Computed values

| Formula | Symmetry | Case | Functional | Remark | Result |
|---|---|---|---|---|---|
| half-Heusler lithium zinc phosphide | - | -3% equibiaxial strain in (111) | PBEsol+D3 | - | E_strained − E_unstrained 15.51 meV atom⁻¹; mean in-plane normal stress in the tension-positive convention -5.820 GPa |
| ordered Mg0.8Zn0.2S0.6Se0.4 | R3m, no. 160 | -0.5% equibiaxial strain in (0001) | LDA+U | - | E_strained − E_unstrained 0.401 meV atom⁻¹; mean in-plane normal stress in the tension-positive convention -0.543 GPa |
| TiSi2C3 | I-4m2, no. 119 | uniaxial strain ε = -0.75% along [001] | GGA-PBEsol | - | E_strained − E_unstrained 0.496 meV atom⁻¹; uniaxial stress σ (positive in tension) -1.774 GPa |
| LiZrPtGa | F-43m, no. 216 | +3% equibiaxial strain in (001) | optB88-vdW | - | E_strained − E_unstrained 12.53 meV atom⁻¹; mean in-plane normal stress in the tension-positive convention 4.252 GPa |
| LiNbO3-type zinc metatitanate | R3c, no. 161 | uniaxial strain ε = -1.5% along [0001] | rigid-ion Morse (force field) | - | E_strained − E_unstrained 2.109 meV atom⁻¹; uniaxial stress σ (positive in tension) -4.451 GPa |
| FeAs2O | Pmc2_1, no. 26 | -3.6% uniaxial deformation along [100], cell otherwise fixed | rVV10 | doubtful: two programs disagree under rVV10 | E_strained − E_unstrained 9.988 meV atom⁻¹ |
| SrLaO4 | Cm | +2.25% biaxial strain in the (100) plane, other dimensions held | r²SCAN | - | E_strained − E_unstrained 7.512 meV atom⁻¹; mean in-plane normal stress in the tension-positive convention 3.113 GPa |
| InAlS3 | R3m, no. 160 | +2.25% equibiaxial strain in (0001) | PET-OMat-S+D3(BJ) (machine-learned potential) | - | E_strained − E_unstrained 7.834 meV atom⁻¹; mean in-plane normal stress in the tension-positive convention 2.554 GPa |
| Ir3Au | R-3m | -1% biaxial strain in the (0001) plane | SevenNet-0 (machine-learned potential) | - | E_strained − E_unstrained 3.102 meV atom⁻¹; mean in-plane normal stress in the tension-positive convention -3.275 GPa |
| ordered ZnSe0.6S0.2Te0.2 | Cm, no. 8 | +1% equibiaxial strain in (001) | Stillinger-Weber (force field) | - | E_strained − E_unstrained 1.682 meV atom⁻¹; mean in-plane normal stress in the tension-positive convention 1.139 GPa |
| Mg2STe | P3m1 | +0.75% biaxial strain in the (0001) plane | PET-OMAD-S (machine-learned potential) | - | E_strained − E_unstrained 0.617 meV atom⁻¹; mean in-plane normal stress in the tension-positive convention 0.477 GPa |
| BeHg3S2Se2 | Fmm2, no. 42 | +2% equibiaxial strain in (001) | TM | - | E_strained − E_unstrained 2.771 meV atom⁻¹; mean in-plane normal stress in the tension-positive convention 0.927 GPa |
| germanium | P4_32_12, no. 96 | under +3.38% shear between [110] and [001] | PET-OMat-S (machine-learned potential) | - | E_strained − E_unstrained 3.138 meV atom⁻¹; tangential stress 1.386 GPa |
| Ga2NP | R3m | +3% biaxial strain in the (0001) plane | r²SCAN | - | E_strained − E_unstrained 20.12 meV atom⁻¹; mean in-plane normal stress in the tension-positive convention 6.574 GPa |
| Al3B3As4Sb2 | P3m1, no. 156 | +1.5% equibiaxial strain in (0001) | SG4 | doubtful: the k-mesh, or the interpolation on it, may be too coarse | E_strained − E_unstrained 4.138 meV atom⁻¹; mean in-plane normal stress in the tension-positive convention 1.997 GPa |
| LaPtI | P-3m1, no. 164 | +2.25% equibiaxial strain in (0001) | rVV10 | - | E_strained − E_unstrained 6.018 meV atom⁻¹; mean in-plane normal stress in the tension-positive convention 1.276 GPa |
| hexagonal close-packed titanium | - | under biaxial strain of +1.5% in the (10-10) plane, other dimensions fixed | PET-OMAD-S (machine-learned potential) | - | E_strained − E_unstrained 5.723 meV atom⁻¹; mean in-plane normal stress in the tension-positive convention 3.840 GPa |
| MgTl2SiSe4 | I-42m, no. 121 | -1% equibiaxial strain in (001) | GGA-PBEsol | - | E_strained − E_unstrained 0.953 meV atom⁻¹; mean in-plane normal stress in the tension-positive convention -0.609 GPa |
| Cu2CdSiSSe3 | Cm, no. 8 | uniaxial strain ε = -0.8% along [100] | GGA-PBEsol | - | E_strained − E_unstrained 0.316 meV atom⁻¹; uniaxial stress σ (positive in tension) -0.599 GPa |
| 2H-YCuO2 | P63/mmc | +1.6% uniaxial strain along [0001] | GGA-PBEsol | - | E_strained − E_unstrained 2.604 meV atom⁻¹; uniaxial stress σ (positive in tension) 3.498 GPa |
| PbCd3Se3Te | Pmm2, no. 25 | +3% equibiaxial strain in (010) | optPBE-vdW | - | E_strained − E_unstrained 7.927 meV atom⁻¹; mean in-plane normal stress in the tension-positive convention 1.335 GPa |
| Mg2ZnO3 | I4/mmm, no. 139 | uniaxial strain ε = -1.2% along [110] | rigid-ion Morse (force field) | - | E_strained − E_unstrained 1.082 meV atom⁻¹; uniaxial stress σ (positive in tension) -3.150 GPa |
| magnesium orthovanadate | Cmce, no. 64 | under biaxial strain of +1% in the (001) plane, other dimensions fixed | GGA-PBEsol | - | E_strained − E_unstrained 1.796 meV atom⁻¹; mean in-plane normal stress in the tension-positive convention 2.542 GPa |
| Al3B2As5 | R3m | +2.4% biaxial strain in the (10-10) plane | r²SCAN | - | E_strained − E_unstrained 13.53 meV atom⁻¹; mean in-plane normal stress in the tension-positive convention 4.546 GPa |
| beta-cristobalite-type germanium dioxide | I-42d, no. 122 | +1% equibiaxial strain in (001) | GGA-PBEsol | - | E_strained − E_unstrained 0.167 meV atom⁻¹; mean in-plane normal stress in the tension-positive convention 0.312 GPa |
| K2SrSnS4 | I-42m, no. 121 | -1.5% equibiaxial strain in (001) | r²SCAN | - | E_strained − E_unstrained 2.054 meV atom⁻¹; mean in-plane normal stress in the tension-positive convention -0.841 GPa |
| SrCu2O2 | I4_1/amd, no. 141 | under biaxial strain of +1.5% in the (001) plane, other dimensions fixed | GGA-PBEsol | - | E_strained − E_unstrained 2.513 meV atom⁻¹; mean in-plane normal stress in the tension-positive convention 2.094 GPa |
| ordered Sc0.25Ga0.5Al0.25N | P3m1, no. 156 | -3% equibiaxial strain in (0001) | PET-OMat-S (machine-learned potential) | - | E_strained − E_unstrained 25.37 meV atom⁻¹; mean in-plane normal stress in the tension-positive convention -11.54 GPa |
| ordered CdS0.25Se0.5Te0.25 | R3m, no. 160 | -2% equibiaxial strain in (10-10) | GGA-PBEsol | - | E_strained − E_unstrained 5.001 meV atom⁻¹; mean in-plane normal stress in the tension-positive convention -1.409 GPa |
| SiGe3 | R3m | +3% biaxial strain in the (0001) plane, other dimensions held | MACE-MPA-0 (machine-learned potential) | - | E_strained − E_unstrained 21.41 meV atom⁻¹; mean in-plane normal stress in the tension-positive convention 4.662 GPa |
| ordered Si0.5Ge0.5 | P4_322, no. 95 | uniaxial strain ε = -1.2% along [001] | PET-OMAD-S (machine-learned potential) | - | E_strained − E_unstrained 0.777 meV atom⁻¹; uniaxial stress σ (positive in tension) -0.984 GPa |
| K3Ta2BiO9 | P-3m1, no. 164 | +0.75% equibiaxial strain in (0001) | MACE-MPA-0 (machine-learned potential) | - | E_strained − E_unstrained 1.298 meV atom⁻¹; mean in-plane normal stress in the tension-positive convention 1.981 GPa |